Task: estimate the r2SCAN-D4//ωB97X-D3(BJ) result for the gas-phase dissociative ionization e⁻ + WCp(NO) → W(NO)⁺ + Cp + 2 e⁻ (remark: not checked against measurements; a ground state's spin is unsure).
Answer: thermochemical threshold E_th(0 K) 12.27 eV

Q: What does PBE0-D3(BJ)//ωB97X-D3(BJ) give for the fragmentation of gaseous Ge(SiH₃) into Ge⁻ and SiH₃ upon electron attachment (remark: not checked against measurements)?
A: The thermochemical threshold E_th(0 K) is 1.05 eV.

Task: estimate the r2SCAN-D4//ωB97X-D3(BJ) result for the Cl-loss channel forming IrCl₂⁻ in DEA to gaseous IrCl₃ (remark: not checked against measurements).
Answer: thermochemical threshold E_th(0 K) -0.15 eV

Q: What does ωB97M-V//ωB97X-D3(BJ) give for the gas-phase dissociative electron attachment e⁻ + Al(CH2Ph)Cl2 → Al(CH2Ph)Cl + Cl⁻ (remark: not checked against measurements)?
A: The thermochemical threshold E_th(0 K) is 1.55 eV.

Q: What does ωB97M-V//ωB97X-D3(BJ) give for the gas-phase ion-pair formation e⁻ + AlH(OMe) → Al(OMe)⁺ + H⁻ + e⁻ (remark: not checked against measurements)?
A: The thermochemical threshold E_th(0 K) is 9.36 eV.

Task: estimate the PBE0-D3(BJ)//ωB97X-D3(BJ) result for the gas-phase DEA process e⁻ + Mo(NH₂) → Mo + NH₂⁻ (remark: not checked against measurements; a structure keeps a stray imaginary mode).
Answer: thermochemical threshold E_th(0 K) 2.10 eV

Task: estimate the CCSD(T)//ωB97X-D3(BJ) result for the loss of Br⁻ from GeF₃Br on gas-phase electron attachment to leave neutral GeF₃ (remark: not checked against measurements).
Answer: thermochemical threshold E_th(0 K) 0.20 eV

Q: What does ωB97M-V//ωB97X-D3(BJ) give for the gas-phase ion-pair formation e⁻ + Zn(O2CH) → Zn⁺ + O2CH⁻ + e⁻ (remark: not checked against measurements)?
A: The thermochemical threshold E_th(0 K) is 8.10 eV.

Task: estimate the B2GP-PLYP-D3(BJ)//ωB97X-D3(BJ) result for the gas-phase dissociative ionization e⁻ + Al(MeCp) → Al + MeCp⁺ + 2 e⁻ (remark: not checked against measurements; a ground state's spin is unsure).
Answer: thermochemical threshold E_th(0 K) 11.80 eV

Q: What does ωB97M-V//ωB97X-D3(BJ) give for the gas-phase dissociative ionization e⁻ + Ir(acac)(CO)2 → Ir(CO)2⁺ + acac + 2 e⁻ (acac: acetylacetonato) (remark: not checked against measurements; a ground state's spin is unsure)?
A: The thermochemical threshold E_th(0 K) is 12.84 eV.

Q: What does r2SCAN-D4//ωB97X-D3(BJ) give for the F-loss channel forming SeO₂F⁻ in DEA to gaseous SeO₂F₂ (remark: not checked against measurements)?
A: The thermochemical threshold E_th(0 K) is -0.87 eV.

Task: estimate the PBE0-D3(BJ)//ωB97X-D3(BJ) result for the gas-phase dissociative electron attachment e⁻ + Ta(NtBu)(NEt2)3 → Ta(NEt2)3 + NtBu⁻ (remark: not checked against measurements).
Answer: thermochemical threshold E_th(0 K) 6.02 eV

Task: estimate the ωB97M-V//ωB97X-D3(BJ) result for the gas-phase ion-pair formation e⁻ + AlH3(OMe2) → AlH2(OMe2)⁺ + H⁻ + e⁻ (remark: not checked against measurements).
Answer: thermochemical threshold E_th(0 K) 8.14 eV

Q: What does PBE0-D3(BJ)//ωB97X-D3(BJ) give for the gas-phase dissociative electron attachment e⁻ + InCl3(NMe3) → InCl2(NMe3)⁻ + Cl (remark: not checked against measurements)?
A: The thermochemical threshold E_th(0 K) is 1.46 eV.

Q: What does PBE0-D3(BJ)//ωB97X-D3(BJ) give for the gas-phase dissociative electron attachment e⁻ + Se(iPr) → Se⁻ + iPr (remark: not checked against measurements)?
A: The thermochemical threshold E_th(0 K) is 0.54 eV.

Task: estimate the B2GP-PLYP-D3(BJ)//ωB97X-D3(BJ) result for the gas-phase dissociative ionization e⁻ + MgCp(NCO) → Mg(NCO) + Cp⁺ + 2 e⁻ (remark: not checked against measurements).
Answer: thermochemical threshold E_th(0 K) 11.79 eV